| Compound | Symmetry | Functional | Result |
|---|---|---|---|
| Sr2ZrIr4Ge3 | P-4m2 | r2SCAN | free-carrier plasma energy without interband screening 3.02 eV; lowest bare plasma energy over all polarisations 2.16 eV; lowest bulk plasmon energy 14.97 eV; solar-weighted absorptance of an optically thick sample 52 %; visible transmittance T_vis at a film thickness of 10 nm 35 %; spectral extent of optical hyperbolicity 0.00 eV |
| Pt3Mg2Y3 | P6_3/mcm, no. 193 | r2SCAN | free-carrier plasma energy without interband screening 2.83 eV; lowest bare plasma energy over all polarisations 2.58 eV; lowest bulk plasmon energy 12.37 eV; negative of the ratio of the real to the imaginary part of the permittivity at 633 nm 0.45; solar-weighted absorptance of an optically thick sample 39 %; visible transmittance T_vis at a film thickness of 10 nm 34 % |
| Rh2Zr3Si4 | C2/m, no. 12 | r2SCAN | free-carrier plasma energy without interband screening 2.92 eV; lowest bare plasma energy over all polarisations 2.19 eV; lowest bulk plasmon energy 18.49 eV; solar-weighted absorptance of an optically thick sample 45 %; visible transmittance T_vis at a film thickness of 10 nm 24 %; spectral extent of optical hyperbolicity 0.00 eV |
| V2CrRh | P4/mmm | r2SCAN | free-carrier plasma energy without interband screening 3.76 eV; lowest bare plasma energy over all polarisations 3.45 eV; lowest bulk plasmon energy 10.53 eV; solar-weighted absorptance of an optically thick sample 38 %; visible transmittance T_vis at a film thickness of 10 nm 14 %; spectral extent of optical hyperbolicity 0.00 eV |
| NiPtGa | Pnma | r2SCAN | free-carrier plasma energy without interband screening 4.04 eV; lowest bare plasma energy over all polarisations 2.59 eV; lowest bulk plasmon energy 14.74 eV; negative of the ratio of the real to the imaginary part of the permittivity at 633 nm 0.21; solar-weighted absorptance of an optically thick sample 40 %; visible transmittance T_vis at a film thickness of 10 nm 26 % |
| AlFe3 | I4/mmm, no. 139 | r2SCAN | free-carrier plasma energy without interband screening 6.23 eV; lowest bare plasma energy over all polarisations 6.17 eV; lowest bulk plasmon energy 18.51 eV; negative of the ratio of the real to the imaginary part of the permittivity at 633 nm 0.07; solar-weighted absorptance of an optically thick sample 38 %; visible transmittance T_vis at a film thickness of 10 nm 25 % |
| Sr2RhPt3Bi4 | P-4m2 | r2SCAN+rVV10 | free-carrier plasma energy without interband screening 3.93 eV; lowest bare plasma energy over all polarisations 2.26 eV; lowest bulk plasmon energy 12.06 eV; negative of the ratio of the real to the imaginary part of the permittivity at 633 nm 0.14; solar-weighted absorptance of an optically thick sample 44 %; visible transmittance T_vis at a film thickness of 10 nm 39 % |
| Hf2BC | Cmcm, no. 63 | r2SCAN | free-carrier plasma energy without interband screening 4.09 eV; lowest bare plasma energy over all polarisations 3.19 eV; lowest bulk plasmon energy 20.92 eV; solar-weighted absorptance of an optically thick sample 54 %; visible transmittance T_vis at a film thickness of 10 nm 28 %; spectral extent of optical hyperbolicity 0.08 eV |
| Ga5CoTa | P4/mmm, no. 123 | r2SCAN | free-carrier plasma energy without interband screening 4.85 eV; lowest bare plasma energy over all polarisations 3.18 eV; lowest bulk plasmon energy 15.66 eV; solar-weighted absorptance of an optically thick sample 41 %; visible transmittance T_vis at a film thickness of 10 nm 23 %; spectral extent of optical hyperbolicity 0.00 eV |
| Mg2TiPd3 | P4/mmm | r2SCAN | free-carrier plasma energy without interband screening 4.94 eV; lowest bulk plasmon energy 11.95 eV; negative of the ratio of the real to the imaginary part of the permittivity at 633 nm 0.32; solar-weighted absorptance of an optically thick sample 37 %; visible transmittance T_vis at a film thickness of 10 nm 31 %; spectral extent of optical hyperbolicity 0.00 eV |
| BaPd2In3 | Cmcm | r2SCAN | free-carrier plasma energy without interband screening 3.64 eV; lowest bare plasma energy over all polarisations 3.43 eV; lowest bulk plasmon energy 10.52 eV; negative of the ratio of the real to the imaginary part of the permittivity at 633 nm 0.23; solar-weighted absorptance of an optically thick sample 41 %; visible transmittance T_vis at a film thickness of 10 nm 31 % |
| MnSrGe3 | P6_3/mmc, no. 194 | r2SCAN | free-carrier plasma energy without interband screening 2.91 eV; lowest bare plasma energy over all polarisations 2.78 eV; lowest bulk plasmon energy 15.75 eV; solar-weighted absorptance of an optically thick sample 44 %; visible transmittance T_vis at a film thickness of 10 nm 18 %; spectral extent of optical hyperbolicity 0.00 eV |
| ScY4Se5 | I4/mmm, no. 139 | r2SCAN | free-carrier plasma energy without interband screening 5.55 eV; lowest bare plasma energy over all polarisations 4.96 eV; lowest bulk plasmon energy 2.71 eV; transparency window width above the plasmon energy 0.00 eV; negative of the ratio of the real to the imaginary part of the permittivity at 633 nm 2.0; solar-weighted absorptance of an optically thick sample 32 % |
| Ni2ZrLaAs2 | P-3m1, no. 164 | r2SCAN | free-carrier plasma energy without interband screening 3.29 eV; lowest bare plasma energy over all polarisations 2.64 eV; lowest bulk plasmon energy 15.47 eV; solar-weighted absorptance of an optically thick sample 54 %; visible transmittance T_vis at a film thickness of 10 nm 33 %; spectral extent of optical hyperbolicity 0.00 eV |
| NbTa4Ge3 | I4/mcm, no. 140 | r2SCAN | free-carrier plasma energy without interband screening 2.59 eV; lowest bare plasma energy over all polarisations 2.34 eV; lowest bulk plasmon energy 20.84 eV; solar-weighted absorptance of an optically thick sample 44 %; visible transmittance T_vis at a film thickness of 10 nm 20 %; spectral extent of optical hyperbolicity 0.00 eV |
| ZnAuRhTi | P4mm, no. 99 | r2SCAN | free-carrier plasma energy without interband screening 4.41 eV; lowest bare plasma energy over all polarisations 4.31 eV; lowest bulk plasmon energy 11.79 eV; negative of the ratio of the real to the imaginary part of the permittivity at 633 nm 0.20; solar-weighted absorptance of an optically thick sample 40 %; visible transmittance T_vis at a film thickness of 10 nm 27 % |
| IrNi4Fe | Cmmm, no. 65 | r2SCAN | free-carrier plasma energy without interband screening 4.88 eV; lowest bare plasma energy over all polarisations 4.56 eV; negative of the ratio of the real to the imaginary part of the permittivity at 633 nm 0.38; solar-weighted absorptance of an optically thick sample 30 %; visible transmittance T_vis at a film thickness of 10 nm 16 %; spectral extent of optical hyperbolicity 0.00 eV |
| Al2MgCa4 | R-3m, no. 166 | r2SCAN | free-carrier plasma energy without interband screening 2.06 eV; lowest bulk plasmon energy 10.71 eV; solar-weighted absorptance of an optically thick sample 45 %; visible transmittance T_vis at a film thickness of 10 nm 33 %; spectral extent of optical hyperbolicity 0.00 eV; mean imaginary part of the interband dielectric function from 800 to 2500 nm 29 |
| Pd4Rh2W | C2/m, no. 12 | r2SCAN | free-carrier plasma energy without interband screening 3.99 eV; lowest bare plasma energy over all polarisations 3.75 eV; lowest bulk plasmon energy 9.12 eV; negative of the ratio of the real to the imaginary part of the permittivity at 633 nm 0.22; solar-weighted absorptance of an optically thick sample 29 %; visible transmittance T_vis at a film thickness of 10 nm 10 % |
| Ca3Au8Si3 | C2/m | r2SCAN | free-carrier plasma energy without interband screening 4.26 eV; lowest bare plasma energy over all polarisations 3.44 eV; lowest bulk plasmon energy 12.16 eV; negative of the ratio of the real to the imaginary part of the permittivity at 633 nm 0.41; solar-weighted absorptance of an optically thick sample 36 %; visible transmittance T_vis at a film thickness of 10 nm 29 % |
| Rh2Sr | P6_3/mmc, no. 194 | r2SCAN | free-carrier plasma energy without interband screening 4.02 eV; lowest bare plasma energy over all polarisations 3.13 eV; lowest bulk plasmon energy 9.36 eV; negative of the ratio of the real to the imaginary part of the permittivity at 633 nm 0.33; solar-weighted absorptance of an optically thick sample 37 %; visible transmittance T_vis at a film thickness of 10 nm 25 % |
| Al2ZnAu2 | Pmmn, no. 59 | r2SCAN | free-carrier plasma energy without interband screening 7.05 eV; lowest bare plasma energy over all polarisations 5.79 eV; lowest bulk plasmon energy 13.86 eV; negative of the ratio of the real to the imaginary part of the permittivity at 633 nm 0.30; solar-weighted absorptance of an optically thick sample 31 %; visible transmittance T_vis at a film thickness of 10 nm 24 % |
| Pd4InBi | C2/m | r2SCAN | free-carrier plasma energy without interband screening 5.54 eV; lowest bare plasma energy over all polarisations 5.22 eV; negative of the ratio of the real to the imaginary part of the permittivity at 633 nm 0.66; solar-weighted absorptance of an optically thick sample 34 %; visible transmittance T_vis at a film thickness of 10 nm 31 %; spectral extent of optical hyperbolicity 0.00 eV |
| Al4CuPdBa2 | Amm2, no. 38 | r2SCAN | free-carrier plasma energy without interband screening 3.75 eV; lowest bare plasma energy over all polarisations 2.87 eV; lowest bulk plasmon energy 10.87 eV; negative of the ratio of the real to the imaginary part of the permittivity at 633 nm 0.08; solar-weighted absorptance of an optically thick sample 45 %; visible transmittance T_vis at a film thickness of 10 nm 38 % |